Zr2Pt2Se5Te3 (P3m1) (+2.4% biaxial strain in the (0001) plane) was studied in TASK, where its DOS near E_F (about ±0.4 eV) equals 0.281 states/eV per atom. FeSn (iron monostannide) (C2/m) (spins ferromagnetic) was studied in DFT-PBEsol, where its E_f equals -0.02 eV atom⁻¹.